Computed values

## 4H-SiC [P63mc], Ti on Si's site next to a vacancy of C, 4H polytype, charge -1, spin 1/2, on the hexagonal site of C and the quasi-cubic site of Si, about Cs symmetry
PBEsol on HSE06 geometries results
N↑ − N↓ summed over all C atoms: 0.29 electrons
N↑ − N↓ summed over all Si atoms: 0.43 electrons
N↑ − N↓ summed over all Ti atoms: 0.28 electrons